compound; symmetry; system; functional; remark; formation enthalpy [eV per atom]; observed
tetragonal BiOCl; P4/nmm; -; MACE-MPA-0 (machine-learned potential); doubtful: it includes the strain energy of another functional's geometry; -1.4; formation enthalpy = -366.9 kJ/mol (tetragonal, 298 K)
W₃Ta₃Si₂Ge; P-62m; -; PET-OMat-S (machine-learned potential); -; -0.3; -
AuPS₂; Pm; free-standing 2D crystal, 1-layer slab; DFT (LDA); -; -0.1; -
Sn₂SiGe₂; C2/m; -; DFT-HSE06; doubtful: it includes the strain energy of another functional's geometry; 0.3; -
Hg₂Cd₂SiGeSe₈; C2; -; DFT (LDA); doubtful: it includes the strain energy of another functional's geometry; -0.3; -
Pt₂STe₃; C2/m; -; HSE06+D3(BJ); doubtful: it includes the strain energy of another functional's geometry; -0.4; -
In₈Cu₂AuAg; I4/mmm; -; SevenNet-l3i5 (machine-learned potential); -; -0.1; -
Pt₄Fe₅; I4/mmm; -; DFT-PBEsol; -; -0.1; -
AlBaSiF; P4/nmm; -; DFT (LDA); doubtful: it includes the strain energy of another functional's geometry; -1.8; -
Hf3PtAl3Ge2; P-62m; -; SG4; doubtful: it includes the strain energy of another functional's geometry; -0.7; -
Ni₄Ta₃; I4/mmm; -; MACE-MPA-0 (machine-learned potential); -; -0.3; -
NbSn3S8; P2/m; -; DFT-r2SCAN; doubtful: it includes the strain energy of another functional's geometry; -0.6; -
BaSrZn6In; P3m1; -; DFT-r2SCAN; -; -0.2; -
PuSb; Fm-3m; -; OFR2; -; -0.9; formation enthalpy = -150 kJ/mol (298 K)
Ga₆Pd₂Ni₂Ca; Amm2; -; r2SCAN+rVV10; doubtful: it includes the strain energy of another functional's geometry; -0.5; -
Pb₅SSe₂Te₂; Imm2; -; DFT-HSE06; doubtful: it includes the strain energy of another functional's geometry; -0.5; -
NbK₂FrO₄; I-42m; -; DFT-HSE06; -; -2.2; -
Zn₃MgSTe₃; Pm; -; DFT-r2SCAN; doubtful: it includes the strain energy of another functional's geometry; -0.7; -
GaIr₂TiLa; I-4m2; -; DFT-r2SCAN; -; -0.9; -
ZnCd₄Se₄S; P1; -; PBEsol+D3(BJ); doubtful: it includes the strain energy of another functional's geometry; -0.5; -
MgPb2I6; C2/m; sheet, 1 layer; rVV10; -; -1.0; -
NiPdFe₂; I4/mmm; -; MACE-MPA-0 (machine-learned potential); -; 0.0; -
Ti3Co2RuSi3; Amm2; -; DFT (LDA); doubtful: it includes the strain energy of another functional's geometry; -0.9; -
BiCu; Pmma; free-standing 2D crystal, 1-layer slab; BEEF-vdW; doubtful: it includes the strain energy of another functional's geometry; 0.1; -
AlBP₂; Pmn2₁; -; MACE-MPA-0 (machine-learned potential); -; -0.2; -
VAg₂BaSeS₃; P1; -; DFT-r2SCAN; doubtful: it includes the strain energy of another functional's geometry; -1.0; -
Rb2KAt3; P-3m1; -; DFT-PBEsol; -; -1.4; -
LaAuGa2Al4; P4/mmm; -; DFT-r2SCAN; -; -0.5; -
In₂Ir₃V; P4/mmm; -; DFT-r2SCAN; doubtful: it includes the strain energy of another functional's geometry; -0.3; -
Ga₃BN₂P₂; P3m1; -; r2SCAN+SOC; doubtful: it includes the strain energy of another functional's geometry; -0.3; -
Ti3Te2; I4/mmm; -; HSE06+D3(BJ); doubtful: it includes the strain energy of another functional's geometry; -0.6; -
IrV₂Ti₂; I4/mmm; -; mBEEF; doubtful: it includes the strain energy of another functional's geometry; -0.5; -